P-for-Si substitution at the (112)[11̄0] symmetric tilt grain boundary in WSi₂ with the C11b structure, preferred segregation site, areal solute density 1/0.82 nm⁻² by r²SCAN => distance between the phosphorus solute and its closest silicon neighbor 2.28 Å, distance between the phosphorus solute and its closest tungsten neighbor 2.42 Å, Bader charge of solute P -1.08 e, Voronoi volume V_V of solute P 15.9 Å^3
P substituting for Co at the coincidence interface of Si-terminated CoSi2(111) with β-Si3N4(0001), lowest-energy site, one solute atom per 0.49 nm², 4:1 surface unit cell match, twist angle 0°, Si₃N₄ strain -1.2% and -1.2% by r²SCAN (remark: an idealized interface, with no sites tried inside the Si3N4) => distance between the phosphorus solute and its closest silicon neighbor 2.42 Å, distance between the phosphorus solute and its closest nitrogen neighbor 3.28 Å, Bader charge of solute P -1.34 e, Voronoi volume V_V of solute P 15.0 Å^3
P-for-Mo substitution at the (112)[11̄0] symmetric tilt grain boundary in MoSi₂ with the C11b structure, preferred segregation site, areal solute density 1/0.82 nm⁻² by r²SCAN => distance between the phosphorus solute and its closest silicon neighbor 2.41 Å, distance between the phosphorus solute and its closest molybdenum neighbor 2.47 Å, Bader charge of solute P -0.92 e, Voronoi volume V_V of solute P 15.8 Å^3